Calculated properties

## gas-phase dissociative ionization e⁻ + NbF5(PMe3) → NbF5⁺ + PMe3 + 2 e⁻
B2GP-PLYP-D3(BJ)//ωB97X-D3(BJ) results
remark: not checked against measurements
thermochemical threshold energy at 0 K: 14.50 eV

## gas-phase dissociative electron attachment e⁻ + Sb(NHMe)3 → Sb(NHMe)2 + NHMe⁻
B2GP-PLYP-D3(BJ)//ωB97X-D3(BJ) results
remark: not checked against measurements
thermochemical threshold energy at 0 K: 2.25 eV

## the gas-phase dissociative ionization e⁻ + BBr3(NHMe2) → BBr2(NHMe2) + Br⁺ + 2 e⁻
B2GP-PLYP-D3(BJ)//ωB97X-D3(BJ) results
remark: not checked against measurements
thermochemical threshold energy at 0 K: 15.77 eV

## dipolar dissociation (DD) channel e⁻ + TeH(NiPr2) → H⁻ + [Te(NiPr2)]⁺ + e⁻ (gas phase)
ωB97M-V//ωB97X-D3(BJ) results
remark: not checked against measurements; a ground state's spin is unsure; spin-contaminated
thermochemical threshold energy at 0 K: 8.85 eV

## gas-phase ion-pair formation e⁻ + SnMe(NMe2)2 → SnMe(NMe2)⁻ + NMe2⁺ (rearranged) + e⁻
r2SCAN-D4//ωB97X-D3(BJ) results
remark: not checked against measurements
thermochemical threshold energy at 0 K: 6.47 eV

## the gas-phase dissociative ionization e⁻ + WCl5(SH) → WCl5⁺ + SH + 2 e⁻
CCSD(T)//ωB97X-D3(BJ) results
remark: not checked against measurements; some of this molecule's thresholds have a large triples correction
thermochemical threshold energy at 0 K: 10.04 eV

## gas-phase dissociative ionization e⁻ + MoF5(hmds) → MoF4(hmds) + F⁺ + 2 e⁻, hmds: bis(trimethylsilyl)amido
PBE0-D3(BJ)//ωB97X-D3(BJ) results
remark: not checked against measurements
thermochemical threshold energy at 0 K: 20.66 eV

## gas-phase dissociative electron attachment e⁻ + PMe2(tBu) → PMe2 + tBu⁻
B2GP-PLYP-D3(BJ)//ωB97X-D3(BJ) results
remark: not checked against measurements
thermochemical threshold energy at 0 K: 2.88 eV

## gas-phase dissociative electron attachment e⁻ + NbF4(NEtMe) → NbF3(NEtMe) + F⁻
r2SCAN-D4//ωB97X-D3(BJ) results
remark: not checked against measurements
thermochemical threshold energy at 0 K: 2.20 eV

## the gas-phase dissociative ionization e⁻ + YCl3(py) → YCl2(py)⁺ (rearranged) + Cl + 2 e⁻, py: pyridine
PBE0-D3(BJ)//ωB97X-D3(BJ) results
remark: not checked against measurements
thermochemical threshold energy at 0 K: 10.78 eV

## ionizing electron–BCl2(NiPr2) collision in the gas phase that yields the BCl2 cation, a neutral NiPr2 fragment and 2 free electrons
ωB97M-V//ωB97X-D3(BJ) results
remark: not checked against measurements
thermochemical threshold energy at 0 K: 12.50 eV

## the gas-phase ion-pair formation e⁻ + Mo(acac)3 → Mo(acac)2⁺ + acac⁻ + e⁻, acac: acetylacetonato
B2GP-PLYP-D3(BJ)//ωB97X-D3(BJ) results
remark: not checked against measurements
thermochemical threshold energy at 0 K: 7.31 eV

## ionizing electron–Ni(CO)2(N2) collision in the gas phase that yields the Ni(CO)2 cation, a neutral N2 fragment and 2 free electrons
CCSD(T)//ωB97X-D3(BJ) results
remark: not checked against measurements; some of this molecule's thresholds have a large triples correction
thermochemical threshold energy at 0 K: 8.56 eV

## the gas-phase dissociative electron attachment e⁻ + Fe(CO)3(NH3) → Fe(CO)2(NH3)⁻ + CO
CCSD(T)//ωB97X-D3(BJ) results
remark: not checked against measurements; some of this molecule's thresholds have a large triples correction; spin-contaminated; a ground state's spin is unsure
thermochemical threshold energy at 0 K: 1.24 eV

## the gas-phase dissociative ionization e⁻ + Hf(GeH3)(NMe2)3 → Hf(NMe2)3⁺ + GeH3 + 2 e⁻
B2GP-PLYP-D3(BJ)//ωB97X-D3(BJ) results
remark: not checked against measurements
thermochemical threshold energy at 0 K: 8.48 eV

## gas-phase dissociative electron attachment e⁻ + Si(OMe)3(Me-amd) → Si(OMe)2(Me-amd) + OCH3⁻, Me-amd: N,N'-dimethylacetamidinato
PBE0-D3(BJ)//ωB97X-D3(BJ) results
remark: not checked against measurements
thermochemical threshold energy at 0 K: 3.03 eV

## gas-phase dissociative electron attachment e⁻ + VEt4 → VEt3⁻ (rearranged) + C2H5
ωB97M-V//ωB97X-D3(BJ) results
remark: not checked against measurements
thermochemical threshold energy at 0 K: 1.04 eV

## gas-phase ion-pair formation e⁻ + NbCl4(NHtBu) → NbCl3(NHtBu)⁺ + Cl⁻ + e⁻
B2GP-PLYP-D3(BJ)//ωB97X-D3(BJ) results
remark: not checked against measurements
thermochemical threshold energy at 0 K: 6.40 eV

## the gas-phase dissociative ionization e⁻ + SeCl(NMe2) → SeCl + NMe2⁺ (rearranged) + 2 e⁻
ωB97M-V//ωB97X-D3(BJ) results
remark: not checked against measurements
thermochemical threshold energy at 0 K: 8.04 eV

## gas-phase dissociative electron attachment e⁻ + V(SiMe3)Cl3 → V(SiMe3)Cl2 + Cl⁻
ωB97M-V//ωB97X-D3(BJ) results
remark: not checked against measurements
thermochemical threshold energy at 0 K: -0.04 eV

## electron-attachment-induced cleavage of vapor-phase LaCl3(CO) into neutral LaCl2(CO) and the atomic chlorine anion
PBE0-D3(BJ)//ωB97X-D3(BJ) results
remark: not checked against measurements
thermochemical threshold energy at 0 K: 1.19 eV

## gas-phase dissociative electron attachment e⁻ + SbCl2(NEtMe) → SbCl(NEtMe) + Cl⁻
PBE0-D3(BJ)//ωB97X-D3(BJ) results
remark: not checked against measurements
thermochemical threshold energy at 0 K: -0.03 eV

## gas-phase dissociative electron attachment e⁻ + Ge(allyl)2 → Ge(allyl) + allyl⁻
CCSD(T)//ωB97X-D3(BJ) results
remark: not checked against measurements
thermochemical threshold energy at 0 K: 1.64 eV

## gas-phase dissociative electron attachment e⁻ + Ru(vtms)(CO)3 → Ru(CO)3⁻ + SiMe3(vinyl), vtms: vinyltrimethylsilane
B2GP-PLYP-D3(BJ)//ωB97X-D3(BJ) results
remark: not checked against measurements
thermochemical threshold energy at 0 K: -0.15 eV

## gas-phase dissociative ionization e⁻ + ZrH(vinyl)3 → Zr(vinyl)3 + H⁺ + 2 e⁻
CCSD(T)//ωB97X-D3(BJ) results
remark: not checked against measurements
thermochemical threshold energy at 0 K: 16.61 eV

## gas-phase dissociative electron attachment e⁻ + ScCl2(OtBu) → ScCl2 + OtBu⁻
B2GP-PLYP-D3(BJ)//ωB97X-D3(BJ) results
remark: not checked against measurements
thermochemical threshold energy at 0 K: 3.65 eV

## gas-phase dissociative ionization e⁻ + AsH2(SMe) → AsH2 + SMe⁺ (rearranged) + 2 e⁻
CCSD(T)//ωB97X-D3(BJ) results
remark: not checked against measurements
thermochemical threshold energy at 0 K: 10.29 eV

## gas-phase dissociative ionization e⁻ + Ti(OMe)3(OSiMe3) → Ti(OMe)2(OSiMe3)⁺ + OCH3 + 2 e⁻
PBE0-D3(BJ)//ωB97X-D3(BJ) results
remark: not checked against measurements
thermochemical threshold energy at 0 K: 10.43 eV

## gas-phase dissociative ionization e⁻ + Co(CO)(NO)(NCMe) → Co(CO)(NO) + MeCN⁺ + 2 e⁻, NCMe: acetonitrile
CCSD(T)//ωB97X-D3(BJ) results
remark: not checked against measurements; some of this molecule's thresholds have a large triples correction
thermochemical threshold energy at 0 K: 13.55 eV

## gas-phase dissociative ionization e⁻ + SbH2(NMe2) → SbH2 + NMe2⁺ (rearranged) + 2 e⁻
r2SCAN-D4//ωB97X-D3(BJ) results
remark: not checked against measurements
thermochemical threshold energy at 0 K: 7.78 eV

## gas-phase dissociative ionization e⁻ + ScCl3(PMe3) → ScCl2(PMe3)⁺ + Cl + 2 e⁻
B2GP-PLYP-D3(BJ)//ωB97X-D3(BJ) results
remark: not checked against measurements
thermochemical threshold energy at 0 K: 11.22 eV

## gas-phase dissociative electron attachment e⁻ + TeH(NEt2) → Te(NEt2) + H⁻
r2SCAN-D4//ωB97X-D3(BJ) results
remark: not checked against measurements
thermochemical threshold energy at 0 K: 1.70 eV